DFT results

| Crystal | Space group | Case | Theory | Remark | ²⁷Al C_Q [MHz] | Voronoi spin population of the atom [electrons] |
|---|---|---|---|---|---|---|
| wurtzite AlN | P63mc | Al on N's site, charge 0, spin 1, about C3v symmetry, nucleus: Al with 3 N at 1.90 Å and 1 Al at 2.29 Å, 2.29 Å from the atom with the most spin | PBEsol on HSE06 geometries | - | 0.14 | -0.001 |
| alpha-Al2O3 | R-3c | Sb on Al's site, charge +1, spin 1/2, about C3 symmetry, nucleus: Al with 6 O at 1.83 to 2.03 Å, 2.86 Å from the atom with the most spin | DD-PBE0 on HSE06 geometries | this charge is never the stable one | 4.86 | -0.001 |